Simulation summary

At the DFT (r2SCAN) level, an In atom (bonded to 5 O; 3.53 Å from the defect) at interstitial H (charge -1; as H on metal; nearest metals Zn at 1.6 Å, Zn at 1.7 Å, Zn at 2.7 Å, In at 2.9 Å and Zn at 3.2 Å) in a-In-Zn-O (cation ratio In:Zn = 1:3) (remark: not checked against measurements; a learned potential made the glass; usually not the lowest form at this charge; includes a lasting rearrangement of the glass; without the cell's charged background, about 0.2 eV higher per unit of positive charge; with the core hole its sign may differ) shows a ΔE$_B$(In 1s, initial state) with respect to the pristine-film In average of 0.17 eV and an initial-state In 1s core-level shift (CLS) from the same atom's binding energy in the pristine structure of 0.08 eV.
According to DFT (r2SCAN), an In atom (bonded to 4 O; 3.60 Å from the defect) at an O vacancy holding two H (charge +2; as one H on metal and a hydroxyl; the missing O was bonded to 3 In; nearest metals In at 2.0 Å, In at 2.1 Å, In at 2.3 Å, Zn at 3.4 Å and In at 3.6 Å) in a-In-Zn-O (cation ratio In:Zn = 5:1) (remark: not checked against measurements; a learned potential made the glass; without the cell's charged background, about 0.2 eV higher per unit of positive charge; with the core hole its sign may differ) has a ΔE$_B$(In 1s, initial state) with respect to the pristine-film In average of 0.51 eV and an initial-state In 1s core-level shift (CLS) from the same atom's binding energy in the pristine structure of 0.15 eV.
According to DFT (r2SCAN), an In atom (neighbours O at 2.05, 2.11, 2.17, 2.17 and 2.24 Å; nearest metal Ga at 3.13 Å) in a-In-Ga-O (cation ratio In:Ga = 1:2) (defect-free quenched configuration #6) (remark: not checked against measurements; a learned potential made the glass) has a ΔE$_B$(In 1s, initial state) with respect to the pristine-film In average of 0.24 eV.
According to DFT (r2SCAN), an In atom (bonded to 5 O and 1 H; to 6 O without the defect; 2.11 Å from the defect) at an O vacancy holding two H (charge +2; as one H on metal and a hydroxyl; the missing O was bonded to 1 In and 2 Ga; nearest metals Ga at 1.9 Å, In at 2.1 Å, Ga at 2.5 Å, In at 3.1 Å and Ga at 3.5 Å) in amorphous In-Ga-Zn-O (In:Ga:Zn = 2:3:1) (remark: not checked against measurements; a learned potential made the glass; without the cell's charged background, about 0.2 eV higher per unit of positive charge; with the core hole its sign may differ) has a ΔE$_B$(In 1s, initial state) with respect to the pristine-film In average of 0.84 eV and an initial-state In 1s core-level shift (CLS) from the same atom's binding energy in the pristine structure of 0.66 eV.
According to DFT (r2SCAN), an In atom (bonded to 6 O; 2.98 Å from the defect) at interstitial H (charge +1; as a hydroxyl; nearest metals In at 2.4 Å, In at 2.4 Å, In at 2.7 Å, Ga at 2.7 Å and Ga at 2.9 Å) in a-In-Ga-O (cation ratio In:Ga = 2:1) (remark: not checked against measurements; a learned potential made the glass; without the cell's charged background, about 0.2 eV higher per unit of positive charge; with the core hole its sign may differ) has a ΔE$_B$(In 1s, initial state) with respect to the pristine-film In average of -0.35 eV and an initial-state In 1s core-level shift (CLS) from the same atom's binding energy in the pristine structure of 0.07 eV.
At the DFT (r2SCAN) level, an In atom (with a share of the trapped electrons; neighbours O at 2.13, 2.17, 2.22, 2.32 and 2.41 Å; nearest metal In at 2.89 Å; 2.69 Å from the defect) at interstitial H (charge -1; as a hydroxyl; nearest metals In at 2.6 Å, In at 2.7 Å, In at 2.7 Å, In at 2.7 Å and In at 2.7 Å) in amorphous In-Ga-Zn-O (In:Ga:Zn = 4:1:1) (remark: not checked against measurements; a learned potential made the glass; the structure isn't a minimum in HSE06; it may ionize in a larger cell; metals trap two of the electrons, and in HSE06 such forms are almost never as stable as charge +1; without the cell's charged background, about 0.2 eV higher per unit of positive charge; with the core hole its sign may differ) shows a ΔE$_B$(In 1s, initial state) with respect to the pristine-film In average of 0.41 eV and an initial-state In 1s core-level shift (CLS) from the same atom's binding energy in the pristine structure of 0.35 eV.
At the DFT (r2SCAN) level, an In atom (bonded to 5 O and 1 H; to 6 O without the defect; 1.95 Å from the defect) at an O vacancy holding one H (charge +1; as H on metal; the missing O was bonded to 3 In; nearest metals In at 2.1 Å, In at 2.2 Å, In at 2.3 Å, In at 3.1 Å and In at 3.2 Å) in In$_2$O$_3$ in the amorphous phase (remark: not checked against measurements; a learned potential made the glass; without the cell's charged background, about 0.2 eV higher per unit of positive charge; with the core hole its sign may differ) shows a ΔE$_B$(In 1s, initial state) with respect to the pristine-film In average of 0.14 eV and an initial-state In 1s core-level shift (CLS) from the same atom's binding energy in the pristine structure of 0.34 eV.
At the DFT (r2SCAN) level, an In atom (bonded to 5 O; 2.95 Å from the defect) at interstitial H (charge +1; as a hydroxyl; nearest metals Ga at 2.4 Å, In at 2.6 Å, In at 2.6 Å, In at 2.7 Å and In at 2.9 Å) in a-In-Ga-O (cation ratio In:Ga = 1:1) (remark: not checked against measurements; a learned potential made the glass; without the cell's charged background, about 0.2 eV higher per unit of positive charge; with the core hole its sign may differ) shows a ΔE$_B$(In 1s, initial state) with respect to the pristine-film In average of 0.01 eV and an initial-state In 1s core-level shift (CLS) from the same atom's binding energy in the pristine structure of 0.15 eV.
At the DFT (r2SCAN) level, an In atom (bonded to 6 O; 3.61 Å from the defect) at an O vacancy (charge +2; the missing O was bonded to 1 In, 1 Ga and 2 Zn; nearest metals Zn at 2.2 Å, Ga at 2.3 Å, Zn at 2.4 Å, In at 2.6 Å and Zn at 3.4 Å) in amorphous In-Ga-Zn-O (In:Ga:Zn = 2:1:3) (remark: not checked against measurements; a learned potential made the glass; without the cell's charged background, about 0.2 eV higher per unit of positive charge; with the core hole its sign may differ) shows a ΔE$_B$(In 1s, initial state) with respect to the pristine-film In average of 0.63 eV and an initial-state In 1s core-level shift (CLS) from the same atom's binding energy in the pristine structure of 0.53 eV.
At the DFT (r2SCAN) level, an In atom (bonded to 6 O; 3.96 Å from the defect) at interstitial H (charge +1; as a hydroxyl; nearest metals In at 2.6 Å, In at 2.6 Å, In at 2.8 Å, Zn at 2.9 Å and Zn at 3.1 Å) in a-In-Zn-O (cation ratio In:Zn = 1:1) (remark: not checked against measurements; a learned potential made the glass; without the cell's charged background, about 0.2 eV higher per unit of positive charge; with the core hole its sign may differ) shows a ΔE$_B$(In 1s, initial state) with respect to the pristine-film In average of 0.58 eV and an initial-state In 1s core-level shift (CLS) from the same atom's binding energy in the pristine structure of 0.09 eV.
According to DFT (r2SCAN), an In atom (bonded to 5 O; to 6 O without the defect; 2.86 Å from the defect) at interstitial H (charge +1; as a hydroxyl; nearest metals Zn at 2.4 Å, In at 2.8 Å, In at 2.8 Å, In at 2.9 Å and In at 3.2 Å) in a-In-Zn-O (cation ratio In:Zn = 2:1) (remark: not checked against measurements; a learned potential made the glass; without the cell's charged background, about 0.2 eV higher per unit of positive charge; with the core hole its sign may differ) has a ΔE$_B$(In 1s, initial state) with respect to the pristine-film In average of 0.64 eV and an initial-state In 1s core-level shift (CLS) from the same atom's binding energy in the pristine structure of 0.19 eV.
According to DFT (r2SCAN), an In atom (bonded to 6 O; to 5 O without the defect; 2.80 Å from the defect) at interstitial H (charge -1; as a hydroxyl; nearest metals Ga at 2.5 Å, In at 2.6 Å, In at 2.7 Å, Zn at 2.8 Å and In at 2.8 Å) in amorphous In-Ga-Zn-O (In:Ga:Zn = 3:1:1) (remark: not checked against measurements; a learned potential made the glass; it may ionize in a larger cell; metals trap two of the electrons, and in HSE06 such forms are almost never as stable as charge +1; without the cell's charged background, about 0.2 eV higher per unit of positive charge; with the core hole its sign may differ) has a ΔE$_B$(In 1s, initial state) with respect to the pristine-film In average of 0.11 eV and an initial-state In 1s core-level shift (CLS) from the same atom's binding energy in the pristine structure of -0.04 eV.
According to DFT (r2SCAN), an In atom (bonded to 6 O; 2.87 Å from the defect) at interstitial H (charge +1; as a hydroxyl; nearest metals Zn at 2.4 Å, Zn at 2.4 Å, In at 2.6 Å, Ga at 2.7 Å and In at 2.9 Å) in amorphous In-Ga-Zn-O (In:Ga:Zn = 5:1:6) (remark: not checked against measurements; a learned potential made the glass; without the cell's charged background, about 0.2 eV higher per unit of positive charge; with the core hole its sign may differ) has a ΔE$_B$(In 1s, initial state) with respect to the pristine-film In average of 0.25 eV and an initial-state In 1s core-level shift (CLS) from the same atom's binding energy in the pristine structure of 0.06 eV.
At the DFT (r2SCAN) level, an In atom (bonded to 5 O; 2.05 Å from the defect) at an O vacancy (charge +2; the missing O was bonded to 1 In and 2 Zn; nearest metals In at 2.1 Å, Zn at 2.3 Å, Zn at 2.4 Å, Zn at 3.1 Å and Zn at 3.1 Å) in a-In-Zn-O (cation ratio In:Zn = 1:5) (remark: not checked against measurements; a learned potential made the glass; without the cell's charged background, about 0.2 eV higher per unit of positive charge; with the core hole its sign may differ) shows a ΔE$_B$(In 1s, initial state) with respect to the pristine-film In average of 0.25 eV and an initial-state In 1s core-level shift (CLS) from the same atom's binding energy in the pristine structure of 0.30 eV.
At the DFT (r2SCAN) level, an In atom (bonded to 4 O; 2.63 Å from the defect) at interstitial H (charge -1; as a hydroxyl; nearest metals Zn at 2.4 Å, Zn at 2.4 Å, In at 2.6 Å, In at 2.7 Å and Zn at 2.7 Å) in a-In-Zn-O (cation ratio In:Zn = 1:2) (remark: not checked against measurements; a learned potential made the glass; it may ionize in a larger cell; metals trap two of the electrons, and in HSE06 such forms are almost never as stable as charge +1; includes a lasting rearrangement of the glass; without the cell's charged background, about 0.2 eV higher per unit of positive charge; with the core hole its sign may differ) shows a ΔE$_B$(In 1s, initial state) with respect to the pristine-film In average of 0.35 eV and an initial-state In 1s core-level shift (CLS) from the same atom's binding energy in the pristine structure of -0.04 eV.
According to DFT (r2SCAN), an In atom (bonded to 6 O; to 5 O without the defect; 3.82 Å from the defect) at an O vacancy (charge 0; the missing O was bonded to 2 In and 1 Ga; nearest metals In at 1.7 Å, Ga at 1.8 Å, In at 2.6 Å, Zn at 3.7 Å and Ga at 3.8 Å) in amorphous In-Ga-Zn-O (In:Ga:Zn = 10:1:1) (remark: not checked against measurements; a learned potential made the glass; with the core hole its sign may differ) has a ΔE$_B$(In 1s, initial state) with respect to the pristine-film In average of 0.04 eV and an initial-state In 1s core-level shift (CLS) from the same atom's binding energy in the pristine structure of 0.50 eV.